- low-density amorphous InGaZnO<sub>4</sub> (5.24 g/cm³), O atom (bonded to 1 In, 1 Ga and 1 Zn at 1.86 to 2.11 Å), quenched sample no. 8, free of defects: r2SCAN (remark: such values missed their lab check; a learned potential made the glass) quadrupole coupling C_Q of ¹⁷O 3.18 MHz, field-gradient asymmetry η 0.08